{"compound": "O4TiV", "space_group": "Pmn21", "system": "+1.5% biaxial strain in (001), no Poisson relaxation", "method": "GGA-PBE", "magnetic moment [Bohr magnetons per atom]": 0.17}